Nb₅N₆ (P6₃/mcm, No. 193), crystal structure from r2SCAN; PBEsol + Boltzmann transport with a constant relaxation time (remark: the same calculation in r2SCAN missed its lab check on Hall coefficients for a constant mean free path; a component's sign depends on the scattering that is assumed); low-field Hall coefficient R_0 for H ∥ a at T = 295 K: -7.18 ×10⁻¹⁰ m³/C; initial slope dρ_H/dB of the ordinary Hall resistivity at 295 K for B ∥ c (negative if electron-like): -2.85 ×10⁻¹⁰ m³/C; low-field ordinary Hall constant at 295 K, averaged over field directions (positive if hole-like): -5.74 ×10⁻¹⁰ m³/C
purple plague (AuAl₂) (Fm3̄m, No. 225), crystal structure from r2SCAN; HSE06 + Boltzmann transport with a constant relaxation time (remark: the same calculation in r2SCAN missed its lab check on Hall coefficients for a constant mean free path); ordinary low-field Hall coefficient R_H at 295 K (negative for electrons): 1.54 ×10⁻¹⁰ m³/C
PtSrAs (P6₃/mmc, No. 194), crystal structure from r2SCAN; LAK + Boltzmann transport with a constant mean free path (remark: the same calculation in r2SCAN missed its lab check; so anisotropic that a polycrystal's value can lie far from the mean); low-field Hall coefficient R_0 for H ∥ a at T = 295 K: 5.58 ×10⁻¹⁰ m³/C; initial slope dρ_H/dB of the ordinary Hall resistivity at 295 K for B ∥ c (negative if electron-like): 5.10 ×10⁻¹⁰ m³/C; low-field ordinary Hall constant at 295 K, averaged over field directions (positive if hole-like): 5.42 ×10⁻¹⁰ m³/C
nickel diantimonide (Pnnm, No. 58), DFT-r2SCAN optimised structure, c_0 < a_0 < b_0; r2SCAN + Boltzmann transport with a constant mean free path (remark: this method missed its lab check; the mean Hall coefficient's sign depends on the scattering that is assumed; the bands' parts of the mean Hall coefficient nearly cancel, so unequal scattering could change even its sign); low-field Hall coefficient R_0 for H ∥ a at T = 295 K: -1.10 ×10⁻¹⁰ m³/C; ordinary Hall coefficient for B ∥ b and ω_cτ ≪ 1 at 295 K (R_H < 0 for electrons): 1.70 ×10⁻¹⁰ m³/C; initial slope dρ_H/dB of the ordinary Hall resistivity at 295 K for B ∥ c (negative if electron-like): -2.60 ×10⁻¹⁰ m³/C; low-field ordinary Hall constant at 295 K, averaged over field directions (positive if hole-like): -0.668 ×10⁻¹⁰ m³/C
CaNiGa2 (Cmcm), r2SCAN structure, axes a < c < b; HSE06 + Boltzmann transport with a constant relaxation time (remark: the same calculation in r2SCAN missed its lab check on Hall coefficients for a constant mean free path); low-field Hall coefficient R_0 for H ∥ a at T = 295 K: -0.051 ×10⁻¹⁰ m³/C; ordinary Hall coefficient for B ∥ b and ω_cτ ≪ 1 at 295 K (R_H < 0 for electrons): 2.95 ×10⁻¹⁰ m³/C; initial slope dρ_H/dB of the ordinary Hall resistivity at 295 K for B ∥ c (negative if electron-like): 0.088 ×10⁻¹⁰ m³/C; low-field ordinary Hall constant at 295 K, averaged over field directions (positive if hole-like): 0.995 ×10⁻¹⁰ m³/C
cubic Laves phase Pd₂Sr, crystal structure from r2SCAN; PBEsol + Boltzmann transport with a constant relaxation time (remark: the same calculation in r2SCAN missed its lab check on Hall coefficients for a constant mean free path; the mean Hall coefficient's sign depends on the scattering that is assumed); ordinary low-field Hall coefficient R_H at 295 K (negative for electrons): 0.074 ×10⁻¹⁰ m³/C
Al₉Ni₂Ba (P6/mmm, No. 191), crystal structure from r2SCAN; r2SCAN + Boltzmann transport with a constant mean free path (remark: this method missed its lab check; a component's sign depends on the scattering that is assumed; the bands' parts of the mean Hall coefficient nearly cancel, so unequal scattering could change even its sign); low-field Hall coefficient R_0 for H ∥ a at T = 295 K: -1.16 ×10⁻¹⁰ m³/C; initial slope dρ_H/dB of the ordinary Hall resistivity at 295 K for B ∥ c (negative if electron-like): 2.77 ×10⁻¹⁰ m³/C; low-field ordinary Hall constant at 295 K, averaged over field directions (positive if hole-like): 0.153 ×10⁻¹⁰ m³/C
PbInRh₃S₂ (R3̄m, No. 166), crystal structure from r2SCAN; HSE06 + Boltzmann transport with a constant relaxation time (remark: the same calculation in r2SCAN missed its lab check on Hall coefficients for a constant mean free path; a component's sign depends on the scattering that is assumed; so anisotropic that a polycrystal's value can lie far from the mean); low-field Hall coefficient R_0 for H ∥ a at T = 295 K: 68.5 ×10⁻¹⁰ m³/C; initial slope dρ_H/dB of the ordinary Hall resistivity at 295 K for B ∥ c (negative if electron-like): 45.2 ×10⁻¹⁰ m³/C; low-field ordinary Hall constant at 295 K, averaged over field directions (positive if hole-like): 60.7 ×10⁻¹⁰ m³/C
Al₂Nb₃N (P4₁32, No. 213), crystal structure from r2SCAN; r2SCAN with spin–orbit coupling + Boltzmann transport with a constant relaxation time (remark: the same calculation in r2SCAN missed its lab check on Hall coefficients for a constant mean free path); ordinary low-field Hall coefficient R_H at 295 K (negative for electrons): 0.241 ×10⁻¹⁰ m³/C
nickel triphosphide (Im3̄, No. 204), crystal structure from r2SCAN; PBEsol + Boltzmann transport with a constant relaxation time (remark: the same calculation in r2SCAN missed its lab check on Hall coefficients for a constant mean free path); ordinary low-field Hall coefficient R_H at 295 K (negative for electrons): 0.801 ×10⁻¹⁰ m³/C
PtLa (Cmcm, No. 63), after r2SCAN structural relaxation, unit cell with a < c < b; PBEsol + Boltzmann transport with a constant relaxation time (remark: the same calculation in r2SCAN missed its lab check on Hall coefficients for a constant mean free path); low-field Hall coefficient R_0 for H ∥ a at T = 295 K: -0.703 ×10⁻¹⁰ m³/C; ordinary Hall coefficient for B ∥ b and ω_cτ ≪ 1 at 295 K (R_H < 0 for electrons): -0.931 ×10⁻¹⁰ m³/C; initial slope dρ_H/dB of the ordinary Hall resistivity at 295 K for B ∥ c (negative if electron-like): -0.395 ×10⁻¹⁰ m³/C; low-field ordinary Hall constant at 295 K, averaged over field directions (positive if hole-like): -0.676 ×10⁻¹⁰ m³/C
h-zirconium ruthenium phosphide (P6̄2m, No. 189), crystal structure from r2SCAN; r2SCAN with spin–orbit coupling + Boltzmann transport with a constant relaxation time (remark: the same calculation in r2SCAN missed its lab check on Hall coefficients for a constant mean free path; a component's sign depends on the scattering that is assumed; so anisotropic that a polycrystal's value can lie far from the mean); low-field Hall coefficient R_0 for H ∥ a at T = 295 K: -0.876 ×10⁻¹⁰ m³/C; initial slope dρ_H/dB of the ordinary Hall resistivity at 295 K for B ∥ c (negative if electron-like): 18.4 ×10⁻¹⁰ m³/C; low-field ordinary Hall constant at 295 K, averaged over field directions (positive if hole-like): 5.56 ×10⁻¹⁰ m³/C
Zn₅Sr (P6/mmm, No. 191), crystal structure from r2SCAN; r2SCAN + Boltzmann transport with a constant relaxation time (remark: this method missed its lab check on Hall coefficients for a constant mean free path); low-field Hall coefficient R_0 for H ∥ a at T = 295 K: 0.302 ×10⁻¹⁰ m³/C; initial slope dρ_H/dB of the ordinary Hall resistivity at 295 K for B ∥ c (negative if electron-like): 1.02 ×10⁻¹⁰ m³/C; low-field ordinary Hall constant at 295 K, averaged over field directions (positive if hole-like): 0.541 ×10⁻¹⁰ m³/C
1T-titanium diselenide (P3̄m1, No. 164), crystal structure from r2SCAN; LAK + Boltzmann transport with a constant mean free path (remark: the same calculation in r2SCAN missed its lab check; without dispersion, so weakly bound layers or chains may lie too far apart; it has a gap, or nearly one, in some functional, so may be no metal; the lattice has imaginary phonons at 295 K in one or more functionals; the mean Hall coefficient's sign depends on the scattering that is assumed; so anisotropic that a polycrystal's value can lie far from the mean); low-field Hall coefficient R_0 for H ∥ a at T = 295 K: -195 ×10⁻¹⁰ m³/C; initial slope dρ_H/dB of the ordinary Hall resistivity at 295 K for B ∥ c (negative if electron-like): 117 ×10⁻¹⁰ m³/C; low-field ordinary Hall constant at 295 K, averaged over field directions (positive if hole-like): -91.1 ×10⁻¹⁰ m³/C
IrZr (Cmcm, No. 63), after r2SCAN structural relaxation, unit cell with a < c < b; r2SCAN with spin–orbit coupling + Boltzmann transport with a constant mean free path (remark: the same calculation in r2SCAN missed its lab check; a component's sign depends on the scattering that is assumed; so anisotropic that a polycrystal's value can lie far from the mean); low-field Hall coefficient R_0 for H ∥ a at T = 295 K: 11.7 ×10⁻¹⁰ m³/C; ordinary Hall coefficient for B ∥ b and ω_cτ ≪ 1 at 295 K (R_H < 0 for electrons): 0.998 ×10⁻¹⁰ m³/C; initial slope dρ_H/dB of the ordinary Hall resistivity at 295 K for B ∥ c (negative if electron-like): 3.47 ×10⁻¹⁰ m³/C; low-field ordinary Hall constant at 295 K, averaged over field directions (positive if hole-like): 5.38 ×10⁻¹⁰ m³/C
PbCa (P4/mmm, No. 123), crystal structure from r2SCAN; r2SCAN with spin–orbit coupling + Boltzmann transport with a constant mean free path (remark: the same calculation in r2SCAN missed its lab check; the lattice has imaginary phonons at 295 K in one or more functionals; the mean Hall coefficient's sign depends on the scattering that is assumed; so anisotropic that a polycrystal's value can lie far from the mean); low-field Hall coefficient R_0 for H ∥ a at T = 295 K: -4.20 ×10⁻¹⁰ m³/C; initial slope dρ_H/dB of the ordinary Hall resistivity at 295 K for B ∥ c (negative if electron-like): -1.39 ×10⁻¹⁰ m³/C; low-field ordinary Hall constant at 295 K, averaged over field directions (positive if hole-like): -3.27 ×10⁻¹⁰ m³/C
Ru₂CaGe₂ (I4/mmm, No. 139), crystal structure from r2SCAN; HSE06 + Boltzmann transport with a constant mean free path (remark: the same calculation in r2SCAN missed its lab check; so anisotropic that a polycrystal's value can lie far from the mean); low-field Hall coefficient R_0 for H ∥ a at T = 295 K: -16.3 ×10⁻¹⁰ m³/C; initial slope dρ_H/dB of the ordinary Hall resistivity at 295 K for B ∥ c (negative if electron-like): 4.67 ×10⁻¹⁰ m³/C; low-field ordinary Hall constant at 295 K, averaged over field directions (positive if hole-like): -9.34 ×10⁻¹⁰ m³/C
Ni₁₂CaB₆ (R3̄m, No. 166), crystal structure from r2SCAN; HSE06 + Boltzmann transport with a constant mean free path (remark: the same calculation in r2SCAN missed its lab check); low-field Hall coefficient R_0 for H ∥ a at T = 295 K: -0.911 ×10⁻¹⁰ m³/C; initial slope dρ_H/dB of the ordinary Hall resistivity at 295 K for B ∥ c (negative if electron-like): -0.393 ×10⁻¹⁰ m³/C; low-field ordinary Hall constant at 295 K, averaged over field directions (positive if hole-like): -0.738 ×10⁻¹⁰ m³/C
Bi₂AuLa (P4/nmm, No. 129), crystal structure from r2SCAN; HSE06 + Boltzmann transport with a constant mean free path (remark: the same calculation in r2SCAN missed its lab check; without dispersion, so weakly bound layers or chains may lie too far apart; may not be converged; so anisotropic that a polycrystal's value can lie far from the mean); low-field Hall coefficient R_0 for H ∥ a at T = 295 K: -0.803 ×10⁻¹⁰ m³/C; initial slope dρ_H/dB of the ordinary Hall resistivity at 295 K for B ∥ c (negative if electron-like): -0.113 ×10⁻¹⁰ m³/C; low-field ordinary Hall constant at 295 K, averaged over field directions (positive if hole-like): -0.573 ×10⁻¹⁰ m³/C
C49 zirconium disilicide, DFT-r2SCAN optimised structure, c_0 < a_0 < b_0; LAK + Boltzmann transport with a constant mean free path (remark: the same calculation in r2SCAN missed its lab check; a component's sign depends on the scattering that is assumed; so anisotropic that a polycrystal's value can lie far from the mean); low-field Hall coefficient R_0 for H ∥ a at T = 295 K: -18.4 ×10⁻¹⁰ m³/C; ordinary Hall coefficient for B ∥ b and ω_cτ ≪ 1 at 295 K (R_H < 0 for electrons): -4.60 ×10⁻¹⁰ m³/C; initial slope dρ_H/dB of the ordinary Hall resistivity at 295 K for B ∥ c (negative if electron-like): -20.8 ×10⁻¹⁰ m³/C; low-field ordinary Hall constant at 295 K, averaged over field directions (positive if hole-like): -14.6 ×10⁻¹⁰ m³/C
ZnRhLa (Pnma, No. 62), relaxed using the r2SCAN functional, b the shortest axis and c the longest; LAK + Boltzmann transport with a constant relaxation time (remark: the same calculation in r2SCAN missed its lab check on Hall coefficients for a constant mean free path; a component's sign depends on the scattering that is assumed; so anisotropic that a polycrystal's value can lie far from the mean); low-field Hall coefficient R_0 for H ∥ a at T = 295 K: -7.50 ×10⁻¹⁰ m³/C; ordinary Hall coefficient for B ∥ b and ω_cτ ≪ 1 at 295 K (R_H < 0 for electrons): -3.86 ×10⁻¹⁰ m³/C; initial slope dρ_H/dB of the ordinary Hall resistivity at 295 K for B ∥ c (negative if electron-like): -0.448 ×10⁻¹⁰ m³/C; low-field ordinary Hall constant at 295 K, averaged over field directions (positive if hole-like): -3.94 ×10⁻¹⁰ m³/C
PbAgLu (P6̄2m, No. 189), crystal structure from r2SCAN; r2SCAN with spin–orbit coupling + Boltzmann transport with a constant mean free path (remark: the same calculation in r2SCAN missed its lab check; so anisotropic that a polycrystal's value can lie far from the mean); low-field Hall coefficient R_0 for H ∥ a at T = 295 K: -49.7 ×10⁻¹⁰ m³/C; initial slope dρ_H/dB of the ordinary Hall resistivity at 295 K for B ∥ c (negative if electron-like): 62.5 ×10⁻¹⁰ m³/C; low-field ordinary Hall constant at 295 K, averaged over field directions (positive if hole-like): -12.3 ×10⁻¹⁰ m³/C
CuHfSi (Pnma, No. 62), relaxed using the r2SCAN functional, b the shortest axis and c the longest; r2SCAN + Boltzmann transport with a constant mean free path (remark: this method missed its lab check); low-field Hall coefficient R_0 for H ∥ a at T = 295 K: 2.93 ×10⁻¹⁰ m³/C; ordinary Hall coefficient for B ∥ b and ω_cτ ≪ 1 at 295 K (R_H < 0 for electrons): 3.69 ×10⁻¹⁰ m³/C; initial slope dρ_H/dB of the ordinary Hall resistivity at 295 K for B ∥ c (negative if electron-like): 1.41 ×10⁻¹⁰ m³/C; low-field ordinary Hall constant at 295 K, averaged over field directions (positive if hole-like): 2.68 ×10⁻¹⁰ m³/C
GaSc₃C (Pm3̄m, No. 221), crystal structure from r2SCAN; r2SCAN + Boltzmann transport with a constant mean free path (remark: this method missed its lab check; its Fermi surface is small, so slight doping could change this greatly); ordinary low-field Hall coefficient R_H at 295 K (negative for electrons): -156 ×10⁻¹⁰ m³/C